Computed values

Q: What does BEEF-vdW on rev-vdW-DF2 geometries give for an ordered monolayer of the alcohol C10H5F17O (R-OH → RO* + H*, R = 1H,1H,2H,2H-perfluorodecyl, H* on a surface anion) on bare wurtzite ZnO(10-10) (2.39 molecules per nm², 2 per cell) (remark: not checked against measurements; protons moved, so the layer isn't quite the equation's product)?
A: The reaction energy per molecule (from the uncoated surface and the gas, negative if favourable) is -1.92 eV.

Q: What does rev-vdW-DF2 give for an ordered monolayer of the phosphonic acid C6H6F9O3P (R-PO(OH)2 → RPO3H* + H*, R = 1H,1H,2H,2H-perfluorohexyl, H* on a surface anion) on bare (001)-oriented monoclinic WO₃ surface (Γ = 1.84 molecules nm⁻², 1/cell) (remark: not checked against measurements; protons moved, so the layer isn't quite the equation's product)?
A: The reaction energy per molecule (from the uncoated surface and the gas, negative if favourable) is -2.47 eV and the reaction energy per area (from the uncoated surface and the gas, negative if favourable) is -4.6 eV/nm².

Task: estimate the BEEF-vdW on rev-vdW-DF2 geometries result for an ordered monolayer of the sulfonic acid C8H18O3S (R-SO3H → RSO3* + H*, R = octyl, H* on a surface anion) on clean alpha-Al₂O₃ (11̄02) (Γ = 2.74 molecules nm⁻², 2/cell) (remark: not checked against measurements).
Answer: reaction energy per molecule (from the uncoated surface and the gas, negative if favourable) -3.49 eV

Task: estimate the r2SCAN+rVV10 on rev-vdW-DF2 geometries result for an ordered monolayer of the thiol C18H38S (R-SH → RS* + ½ H2, R = octadecyl) on clean Ru(0001) single-crystal surface (Γ = 3.97 molecules nm⁻², 1/cell) (remark: not checked against measurements).
Answer: reaction energy per molecule (from the uncoated surface and the gas, negative if favourable) -3.82 eV and work function of the uncoated surface 5.16 eV

Task: estimate the BEEF-vdW on rev-vdW-DF2 geometries result for an ordered monolayer of the carboxylic acid C19H38O2 (R-COOH → RCOO* + ½ H2, R = octadecyl) on uncoated beta-Mo₂N(001) (Γ = 3.69 molecules nm⁻², 2/cell) (remark: not checked against measurements; r2SCAN+rVV10's magnetism here may be an artefact; the uncoated surface has a lower, rebuilt form).
Answer: reaction energy per molecule (from the uncoated surface and the gas, negative if favourable) -3.32 eV

Task: estimate the rev-vdW-DF2 result for an ordered monolayer of the thiol C6H6S (R-SH → RS* + H*, R = phenyl, H* on a surface anion) on bare MgO(100) (3.79 molecules per nm², 2 per cell) (remark: not checked against measurements; protons moved, so the layer isn't quite the equation's product).
Answer: reaction energy per molecule (from the uncoated surface and the gas, negative if favourable) -0.85 eV and reaction energy per area (from the uncoated surface and the gas, negative if favourable) -3.2 eV/nm²

Task: estimate the BEEF-vdW on rev-vdW-DF2 geometries result for an ordered monolayer of the phosphonic acid C18H39O3P (R-PO(OH)2 → RPO3* + H2, R = octadecyl) on unfunctionalized NiAl(110) (Γ = 4.33 molecules nm⁻², 1/cell) (remark: not checked against measurements).
Answer: reaction energy per molecule (from the uncoated surface and the gas, negative if favourable) -2.97 eV and work function of the uncoated surface 4.93 eV

Task: estimate the BEEF-vdW on rev-vdW-DF2 geometries result for an ordered monolayer of the amine C6H7N (R-NH2 → RNH2*, R = phenyl) on bare TiO₂(110) in the rutile structure (Γ = 5.23 molecules nm⁻², 2/cell) (remark: not checked against measurements; sensitive to the slab's thickness; not every molecule is bonded to the surface).
Answer: reaction energy per molecule (from the uncoated surface and the gas, negative if favourable) -0.84 eV